Simulation summary

- pair of neutral Fe and Ga atoms in vacuum, lowest-energy electronic solution found, head-on encounter, energy as ECM: scalar-relativistic CCSD(T) (remark: not checked against measurements) minimum approach distance at an energy of 1 eV 1.873 Å, minimum approach distance at an energy of 10 eV 1.492 Å, minimum approach distance at an energy of 30 eV 1.251 Å, minimum approach distance at an energy of 100 eV 0.988 Å, minimum approach distance at an energy of 300 eV 0.761 Å